DFT results

HSE06 predicts that tetragonal V<sub>2</sub>Ti<sub>4</sub>C<sub>3</sub>N<sub>3</sub> (P4mm) has an electronic DOS in a window of about ±0.4 eV centered on the Fermi energy of 0.313 states/eV per atom.
vdW-DF-cx predicts that cubic Zn<sub>3</sub>Ti<sub>3</sub>N (Fd-3m) (remark: doubtful: it includes the strain energy of another functional's geometry) has a formation energy of -0.88 eV per atom.